Calculated properties

Task: estimate the r2SCAN meta-GGA result for AuN₂O₄Tl [P1̄, No. 2].
Answer: mass per unit volume 6.07 g/cm3 and cohesive energy (E_coh) 3.58 eV per atom